formula	space group	method	calculated density [g/cm³]	energy above the lowest-energy combination of other phases [meV/atom]	E_coh [eV atom⁻¹]
CaCoO2	Fd-3m	r2SCAN	4.77	124	5.20